Computed values

| compound | case | theory | remark | E_ads − E_ads(clean surface), positive if weaker [eV] |
|---|---|---|---|---|
| CH₃C(O)CHC(CH₂)O adsorbed on Rh(111) with an Si precoverage of 15.9 nm⁻² | 1.57 nm² surface supercell | rev-vdW-DF2 | this method missed its lab check on clean surfaces; the clean surface's cell may differ in width | 0.01 |
| Ru(dmbd)(CO)3 adsorbed on Ru(0001) precovered with 0.6 dmbd per nm² | 1.59 nm² cell, dmbd: 2,3-dimethylbutadiene | RPBE//rev-vdW-DF2 | the same calculation in rev-vdW-DF2 missed its lab check on clean surfaces; a ligand is bound by another atom than usual; an adsorbed state may be short-lived | 0.11 |
| CH2CHCH2 adsorbed on Ir(111) precovered with 3.7 CH3C per nm² | 1.61 nm² cell | r2SCAN+rVV10//rev-vdW-DF2 | the same calculation in rev-vdW-DF2 missed its lab check on clean surfaces; the clean surface's cell may differ in width | 0.40 |
| SiH₃N(CH₃)₂ on Ni/Si-terminated NiSi(111) with 2.6 preadsorbed Si atoms per nm² | 1.16 nm² surface supercell | optB88-vdW//rev-vdW-DF2 | the same calculation in rev-vdW-DF2 missed its lab check on clean surfaces; an adsorbed state may be short-lived; it may split as it lands | 0.29 |
| MoCl₄ adsorbed on Mo(110) with an O precoverage of 6.2 nm⁻² | 1.12 nm² surface supercell | RPBE//rev-vdW-DF2 | the same calculation in rev-vdW-DF2 missed its lab check on clean surfaces; the layer rearranges into a higher form than its reference, and a lower one may exist; it may split as it lands; an adsorbed state may be short-lived | 1.19 |
| Co(acac)2 adsorbed on Al/Co-terminated CoAl(110) precovered with 4.4 C2H5 per nm² | 1.6 nm² cell, acac: acetylacetonate | optB88-vdW//rev-vdW-DF2 | the same calculation in rev-vdW-DF2 missed its lab check on clean surfaces; it binds differently on the clean surface | 1.32 |
| TiBr₄ adsorbate on the Si termination of TiSi₂(111) (C54 structure) with an existing chlorine adlayer of 10.3 atoms nm⁻² | 1.36 nm² surface supercell | RPBE//rev-vdW-DF2 | the same calculation in rev-vdW-DF2 missed its lab check on clean surfaces; the surface itself rearranges; the layer rearranges into a lower form than its reference; it may split as it lands; an adsorbed state may be short-lived; the layer has a lower arrangement that the search missed; may include a further rebuilding of the surface; it binds differently on the clean surface | -0.32 |
| C2 adsorbed on (111)-oriented, Al/Sc-terminated Al₃Sc after predeposition of 13.8 Al atoms per nm² | 1.16 nm² surface supercell | rev-vdW-DF2 | this method missed its lab check on clean surfaces; the surface itself rearranges | 0.42 |
| H₂ on Al/Ni-terminated NiAl(110) with 7.5 preadsorbed Cl atoms/nm² | 0.94 nm² surface supercell | optB88-vdW//rev-vdW-DF2 | the same calculation in rev-vdW-DF2 missed its lab check on clean surfaces; it binds differently on the clean surface | -0.06 |
| Al(CH3)3 adsorbed on Al-terminated θ-CuAl2(001) precovered with 6.8 CH3 per nm² | 1.46 nm² cell | RPBE//rev-vdW-DF2 | the same calculation in rev-vdW-DF2 missed its lab check on clean surfaces; the surface itself rearranges; it binds differently on the clean surface | 0.43 |
| Si₂H₆ on Si-terminated tetragonal MoSi₂(112) in the presence of preadsorbed oxygen (12.1 × 10¹⁴ atoms/cm²) | 1.24 nm² surface supercell | optB88-vdW//rev-vdW-DF2 | the same calculation in rev-vdW-DF2 missed its lab check on clean surfaces; the surface itself rearranges; the layer has a lower arrangement that the search missed; may include a further rebuilding of the surface; it binds differently on the clean surface | -0.27 |
| cyclo[CCHCHCHCH] adsorbed on Si-terminated CoSi2(111) precovered with 2.0 Co(Cp) per nm² | 1.49 nm² surface supercell | r2SCAN+rVV10//rev-vdW-DF2 | the same calculation in rev-vdW-DF2 missed its lab check on clean surfaces; the clean surface's cell may differ in width | 0.25 |